| Crystal | Case | Theory | Remark | Et − Ev (+1/0), 4H-SiC [eV] |
|---|---|---|---|---|
| a C dangling bond (backed by three C, a C on a Si site of the top layer) with added O near the interface of SiO2 on the polar faces of 4H-SiC (model 4) | 1.1 Å into the 4H-SiC from interface 1, the Si face, (0001), of 4H-SiC against SiO2 | r²SCAN | one site in one model; a lower structure may be missing; the passivant also bonds to other atoms; the defect moves or rebonds away from this site; the same calculation in HSE06 missed its lab check | 0.53 |